DFT results

Calculations on CaLu2O4 (Pnma) with DFT-PBEsol yield a shear modulus of 72 GPa and a Young's modulus of 179 GPa.
With DFT-r2SCAN, we obtain for Nb2CuSi2 (#71) a shear modulus of 111 GPa and a Young's modulus of 281 GPa.
Calculations on Mg15NbSi16O48 (#8) with DFT-r2SCAN yield a shear modulus of 95 GPa and a Young's modulus of 249 GPa.
Calculations on Cu16CdFe7Sn8Se32 (#121) with DFT-r2SCAN yield a shear modulus of 24 GPa and a Young's modulus of 64 GPa.
Calculations on K2Cu2GeSe4 (#72) with r²SCAN+rVV10 yield a shear modulus of 14 GPa and a Young's modulus of 37 GPa.
Calculations on Cd2GeSiAs4 (#82) with DFT-r2SCAN yield a shear modulus of 33 GPa and a Young's modulus of 84 GPa.
With r²SCAN+rVV10, we obtain for CaTiO3 (R-3) a shear modulus of 67 GPa and a Young's modulus of 175 GPa. Measurements on CaTiO3 (perovskite, Pnma) find a shear modulus of 104 GPa.
Calculations on Zr6C2N (#136) with DFT-r2SCAN yield a shear modulus of 94 GPa and a Young's modulus of 238 GPa.